bilayer of Mn(OH)2
functional: r2SCAN+rVV10
work of separation: 0.578 J/m²
shear stiffness: 58.3 GPa/nm
gap between the layers' outermost nuclei: 0.523 Å

film of trigonal SrZn2As2(0001) on InSe(0001) (P6_3/mmc)
functional: r2SCAN+rVV10
work of separation: 0.48 J/m²
shortest distance across: 2.70 Å
interface dipole: 0.15 eV